fluorinated (-111) surface of monoclinic HfO2 with 18.3 F atoms per nm², surface Hf atom (bonded to 4 F and 4 O; 2.2 Å below the adsorbate-free surface's top heavy atom; one of 2 alike) beside intact adsorbed CoCp(CO)2, coverage 0.76 × 10¹⁴ cm⁻² by r2SCAN on r2SCAN+rVV10 geometries (remark: the surface is metastable, as it has a lower form; a bond of the surface opens; less sure, as electrons probably drifted into a level that the hole pulls down) → final-state Bader charge of Hf, including the core-hole charge 2.89 e